DFT results

Formula  Symmetry  System  Theory  Result
V6MnCo  Cmmm  +0.75% (010) biaxial strain  HISS  calculated bandgap 0.0 eV
MnPtCu2  P4/mmm  -  DFT-PBEsol  wavenumber of the lowest-lying optical phonon at the Brillouin zone centre (negative if imaginary) 141.6 1/cm